| formula | symmetry | functional | enthalpy of formation [eV/atom] |
|---|---|---|---|
| Ag2 Al1 Ga1 O4 | P3̄m1, #164 | r2SCAN+rVV10 | -1.8 |
| Al4 La12 Mn3 Se28 | P1, #1 | r2SCAN | -1.9 |
| Al2 Sn1 Te1 | I4̄2d, #122 | r2SCAN+rVV10 | -0.1 |
| Co4Si | P-1 | r2SCAN | -0.1 |